{"formula": "gas-phase insertion TaH3Cp2 + SiF2 → TaH2(SiHF2)Cp2", "xc": "ωB97X-D3(BJ)", "molar reaction entropy ΔrS at T = 298 K and p = 1 bar [J/(mol K)]": -177.1, "ZPE correction to ΔH_rxn [kJ/mol]": 11.2}
{"formula": "gas-phase reaction HfBr4 + NH3 → HfBr3(NH2) + HBr", "xc": "PBE0-D3(BJ)", "remark": "not checked against measurements", "ΔS of reaction at T = 298 K and p = 1 bar [J/(mol K)]": 29}
{"formula": "the gas-phase ligand exchange AlH(CH3)2 + SnCl4 → AlH(CH3)Cl + Sn(CH3)Cl3", "xc": "ωB97X-D3(BJ)", "molar reaction entropy ΔrS at T = 298 K and p = 1 bar [J/(mol K)]": 13.1, "ZPE correction to ΔH_rxn [kJ/mol]": 4.4}
{"formula": "bimolecular gas-phase exchange Rh(CH2CHCH2)3 + GeH4 → RhH(CH2CHCH2)2 + GeH3CH2CHCH2", "xc": "ωB97X-D3(BJ)", "molar reaction entropy ΔrS at T = 298 K and p = 1 bar [J/(mol K)]": 61.3, "ZPE correction to ΔH_rxn [kJ/mol]": -2.2}
{"formula": "gas-phase reaction SiCl4 + PH3 → PH2SiCl3 + HCl", "xc": "ωB97X-D3(BJ)", "molar reaction entropy ΔrS at T = 298 K and p = 1 bar [J/(mol K)]": 17.1, "ZPE correction to ΔH_rxn [kJ/mol]": -2.2}
{"formula": "gas-phase reaction TiClI3 + HCl → TiCl2I2 + HI", "xc": "ωB97X-D3(BJ)", "molar reaction entropy ΔrS at T = 298 K and p = 1 bar [J/(mol K)]": 9.1, "ZPE correction to ΔH_rxn [kJ/mol]": -2.0}
{"formula": "bimolecular gas-phase exchange MoF5 + AlI3 → MoF4I + AlFI2", "xc": "ωB97X-D3(BJ)", "molar reaction entropy ΔrS at T = 298 K and p = 1 bar [J/(mol K)]": 5.3, "ZPE correction to ΔH_rxn [kJ/mol]": 1.2}
{"formula": "gas-phase oxidative addition of CH4 to Ir(CH2CHCH2)(CO)3 to form IrH(CH2CHCH2)(CH3)(CO)3", "xc": "ωB97X-D3(BJ)", "molar reaction entropy ΔrS at T = 298 K and p = 1 bar [J/(mol K)]": -126.1, "ZPE correction to ΔH_rxn [kJ/mol]": 3.6}
{"formula": "the gas-phase protolysis In(CH3)F2 + HF → InF3 + CH4", "xc": "ωB97X-D3(BJ)", "molar reaction entropy ΔrS at T = 298 K and p = 1 bar [J/(mol K)]": -19.0, "ZPE correction to ΔH_rxn [kJ/mol]": 3.7}
{"formula": "gas-phase reaction WHBr4 + H2 → WH2Br3 + HBr", "xc": "ωB97X-D3(BJ)", "molar reaction entropy ΔrS at T = 298 K and p = 1 bar [J/(mol K)]": 42.4, "ZPE correction to ΔH_rxn [kJ/mol]": 4.6}
{"formula": "the gas-phase protolysis SnCl2 + CH3CH(CH3)OH → Sn(CH3CH(CH3)O)Cl + HCl", "xc": "ωB97X-D3(BJ)", "molar reaction entropy ΔrS at T = 298 K and p = 1 bar [J/(mol K)]": -26.5, "ZPE correction to ΔH_rxn [kJ/mol]": -10.9}
{"formula": "bimolecular gas-phase exchange InH2(CH3) + AlH3 → InH3 + AlH2(CH3)", "xc": "ωB97X-D3(BJ)", "molar reaction entropy ΔrS at T = 298 K and p = 1 bar [J/(mol K)]": -0.8, "ZPE correction to ΔH_rxn [kJ/mol]": -1.0}